HSE06 run on Au3NbS3Se [R3m] finished: calculated direct gap Eg,dir = 2.158 eV
HSE06 run on Ga3Al2P4As [R3m], +1.5% biaxial strain in the (0001) plane, other dimensions held finished: calculated direct gap Eg,dir = 2.234 eV
HSE06 run on monoclinic ZrPbP2O8 [C2/m] finished: calculated direct gap Eg,dir = 5.951 eV, hole conductivity effective mass (directional harmonic mean) = 1.440 mₑ
r²SCANh run on orthorhombic PbSnGe4Si10 [Amm2], under biaxial strain of +1.5% in the (010) plane finished: calculated direct gap Eg,dir = 0.957 eV